Simulation summary

## SnGeF4 (space group P21)
r²SCAN+rVV10 results
mass density: 4.63 g/cm³
energy above the convex hull of competing phases: 50 meV atom⁻¹
atomisation energy per atom: 4.16 eV per atom

## TiCuSi (space group P4/nmm), elements: metals
DFT (LDA) results
lowest antisite pair formation energy: 1.74 eV

## Li3TlGa2O6 (space group Pc)
r²SCAN+rVV10 results
mass density: 5.59 g/cm³
energy above the convex hull of competing phases: 20 meV atom⁻¹
atomisation energy per atom: 4.45 eV per atom

## Ni7Pd3Au2 (space group P-1)
DFT (r2SCAN) results
volume: 13 Å^3/atom

## ReOs3Ir3 (space group Pbcm)
DFT (r2SCAN) results
bulk modulus B: 409 GPa

## (0 1 0) Cu3AlSiSe5 surface (space group Cc)
DFT (r2SCAN) results
IP: 4.8 eV

## ScPdSi (space group Pnma)
DFT (r2SCAN) results
net spin moment: 0.0 Bohr magnetons per atom

## (1 2 0) orthorhombic LiInSe2 surface
r²SCAN+rVV10 results
surface energy σ: 0.5 J/m2

## WSi2O6 (space group C2/c)
r²SCAN+U results
modulus of elasticity in shear: 57 GPa
Young's modulus E: 146 GPa

## TiW2Cr2Co5Ge5 (space group Imm2)
DFT (r2SCAN) results
volume: 14 Å^3/atom

## Ta2SiTe4 (space group P-1)
r²SCAN+rVV10 results
mass density: 8.30 g/cm³
energy above the convex hull of competing phases: -22 meV atom⁻¹
atomisation energy per atom: 4.95 eV per atom

## AcTaO4 (space group I4_1/a)
r²SCAN's harmonic phonons results
band-gap ZPR (fixed lattice, r2SCAN phonons): -636 meV
vibrational correction to E_g at 300 K and fixed lattice constants from r2SCAN lattice dynamics: -903 meV

## (11-22) Zr11NbSn6 surface (space group P-31m)
DFT (r2SCAN) results
surface energy σ: 1.5 J/m2

## MgGa3GeP5 (space group I-42d)
DFT (r2SCAN) results
modulus of elasticity in shear: 47 GPa
Young's modulus E: 119 GPa

## Eu3GaO (space group Pm-3m)
DFT (r2SCAN) results
bulk modulus B: 52 GPa

## Rb3ScBr6 (space group P21/c)
hybrid DFT (HSE06) results
theoretical smallest direct band-gap energy E_g,dir: 4.61 eV
theoretical energy gap including spin-orbit interaction: 4.57 eV